First-principles data

Compound & Case & Theory & Remark & Result \\
\hline
adsorption system of HNCO on hydroxylated Al2O3(0001) (α phase), 15.3 bridging OH nm^-2 & intact molecule, surface coverage 0.73 nm^-2 & RPBE-D3//r2SCAN+rVV10 & not checked against measurements & ΔE_ads (negative means binding) -0.67 eV \\
adsorbed SiF2 on Ni–Si-terminated NiSi(010) (lattice constants ordered b < a < c) & - & rev-vdW-DF2 & this method missed its lab check; some starts fell apart, so it may be short-lived & binding energy to the surface (negative if bound) -2.17 eV; formation energy w.r.t. HF(g) + SiH4(g) + H2(g) -3.26 eV \\
H2O adsorbed on AlN(10-10), with one NH2 on each top Al and one H on each top N & coverage 1.08 per nm², intact & ωB97M-V//r2SCAN+rVV10 & not checked against measurements & ΔE_ads (negative means binding) -0.53 eV \\
WF6 adsorption on chlorinated monoclinic HfO2(-111) bearing 2.3 μ1-Cl and 6.9 μ2-Cl per nm² & intact molecule, surface coverage 0.76 nm^-2 & HSE06-D3//r2SCAN+rVV10 & not checked against measurements & ΔE_ads (negative means binding) -0.42 eV \\
Sn(NMe2)4 adsorbed on bare CoSi2(111), ending in a Si-Co-Si trilayer & intact molecule, surface coverage 0.91 nm^-2 & r2SCAN+rVV10 & not checked against measurements; partly dissociated, with a bond stretched by over 18%; at best metastable, as a reacted form is lower in r2SCAN+rVV10 & ΔE_ads (negative means binding) -4.24 eV \\
Ru(dmpd)2 adsorbed on Ru(0001) precovered with 7.5 O per nm² & 1.59 nm² cell, dmpd: 2,4-dimethylpentadienyl & RPBE//rev-vdW-DF2 & the same calculation in rev-vdW-DF2 missed its lab check on clean surfaces & binding energy to the surface (negative if bound) 0.76 eV; adsorption energy relative to that on the clean surface (positive = destabilized) -0.15 eV \\
SiH4* on rutile SnO2(110) fluorinated with 4.7 on-top and 4.7 bridging F per nm² & intact molecule, surface coverage 0.78 nm^-2 & rev-vdW-DF2//r2SCAN+rVV10 & not checked against measurements; depends on the slab's thickness; at best metastable, as a reacted form is lower in r2SCAN+rVV10 & ΔE_ads (negative means binding) -0.19 eV \\
CHF3 adsorbed on dehydrated a-SiO2 with strained, exposed Si sites and a free OH density of 1.4 nm⁻² & intact molecule, surface coverage 0.69 nm^-2 & HSE06-D3//r2SCAN+rVV10 & the same calculation in r2SCAN+rVV10 missed its lab check; one small patch, and a learned potential made the glass; the surface is metastable, as it has a lower form & ΔE_ads (negative means binding) -0.37 eV \\
Rh(acac)(cod) adsorbed on Rh(211) precovered with 11.2 H per nm² & 1.78 nm² cell, acac: acetylacetonate, cod: 1,5-cyclooctadiene & RPBE//rev-vdW-DF2 & the same calculation in rev-vdW-DF2 missed its lab check on clean surfaces & binding energy to the surface (negative if bound) 1.09 eV; adsorption energy relative to that on the clean surface (positive = destabilized) 0.99 eV \\
CO2 adspecies on the Al termination of RuAl(100) & - & optB88-vdW//rev-vdW-DF2 & the same calculation in rev-vdW-DF2 missed its lab check & binding energy to the surface (negative if bound) -1.69 eV; formation energy w.r.t. H2O(g) + CH4(g) + H2(g) 0.18 eV \\
W((CH3)3CN)2(N(CH3)2)2 adsorbed on Si-terminated tetragonal WSi2(112) & - & RPBE//rev-vdW-DF2 & the same calculation in rev-vdW-DF2 missed its lab check & binding energy to the surface (negative if bound) -0.08 eV; formation energy ΔEf with respect to solid tungsten and gaseous CH4, NH3 and H2 12.53 eV \\
XeF2 adsorbed on Ge(100)-(2×1), with one Cl on each dimer atom & coverage 0.78 per nm², intact & ωB97M-V//r2SCAN+rVV10 & not checked against measurements; at best metastable, as a reacted form is lower in r2SCAN+rVV10 & ΔE_ads (negative means binding) -0.58 eV \\
MeOH adsorbed on Si(111), with one CH3 on each top Si atom & intact molecule, surface coverage 0.87 nm^-2 & HSE06-D3//r2SCAN+rVV10 & not checked against measurements & ΔE_ads (negative means binding) -0.18 eV \\
N2 adsorbed on β-Si3N4(0001) carrying 6.0 F atoms and 6.0 NH groups per square nanometre & intact molecule, surface coverage 0.67 nm^-2 & ωB97M-V//r2SCAN+rVV10 & not checked against measurements & ΔE_ads (negative means binding) -0.16 eV \\
tricarbonyl(2,3-dimethylbutadiene)ruthenium adsorbed on TiN(111), with a full layer of O in the places of the next N & intact molecule, surface coverage 1.08 nm^-2 & rev-vdW-DF2 & not checked against measurements; an idealized termination & ΔE_ads (negative means binding) -0.54 eV \\
Al(acac)(CH3)2* on Mo(111) & acac: acetylacetonate & RPBE//rev-vdW-DF2 & the same calculation in rev-vdW-DF2 missed its lab check & binding energy to the surface (negative if bound) -0.93 eV; formation energy ΔEf with respect to solid aluminum and gaseous CH4, H2O and H2 4.86 eV \\
Rh(CH2CHCH2)3 adsorbed on Si-terminated MnP-type RhSi(011) (axes b < a < c) & - & r2SCAN+rVV10//rev-vdW-DF2 & the same calculation in rev-vdW-DF2 missed its lab check & binding energy to the surface (negative if bound) -1.51 eV; formation energy E_f with respect to solid rhodium and gaseous CH4 and H2 9.97 eV \\
iPrOH adsorbed on bare monoclinic ZrO2(-111) & intact molecule, surface coverage 0.75 nm^-2 & HSE06-D3//r2SCAN+rVV10 & - & ΔE_ads (negative means binding) -1.57 eV \\
CH3NCH2 adspecies on the Si termination of NbSi2(10-12) & - & RPBE//rev-vdW-DF2 & the same calculation in rev-vdW-DF2 missed its lab check & binding energy to the surface (negative if bound) -0.87 eV; formation energy w.r.t. CH4(g) + NH3(g) + H2(g) 2.45 eV \\
GaF3 on an otherwise clean Cu(111) surface & intact molecule, surface coverage 1.14 nm^-2 & rev-vdW-DF2 & the same calculation in r2SCAN+rVV10 missed its lab check & ΔE_ads (negative means binding) -1.41 eV \\
cyclo[C(CH2CH3)(SiCl3)CHCHCHCH] adsorbed on Ni-terminated δ-Ni2Si(100) (axes b < a < c) & - & RPBE//rev-vdW-DF2 & the same calculation in rev-vdW-DF2 missed its lab check & binding energy to the surface (negative if bound) -0.39 eV; E_form using CH4, SiH4, HCl and H2 gases as references 5.81 eV \\
HfCl4 on clean GaAs(110) & intact molecule, surface coverage 0.74 nm^-2 & RPA@PBEsol//r2SCAN+rVV10 & not checked against measurements & ΔE_ads (negative means binding) -1.06 eV \\